DFT results

Task: estimate the DFT (r2SCAN) result for InSnBr3 (R-3).
Answer: harmonic mean of the directional hole effective masses 0.580 m0

Q: What does r2SCAN+rVV10 give for BaBi2O6 (Fddd)?
A: The harmonic mean of the directional hole effective masses is 1.940 m0.